DFT results

HSEsol gives a neutral Hf interstitial in Hf2Se3 in P-31c (40-atom cell) a N(E) within ~0.4 eV of EF of 0.394 states/eV per atom. vdW-DF-C09 gives NbPdGe in P-62m a N(E) within ~0.4 eV of EF of 0.727 states/eV per atom.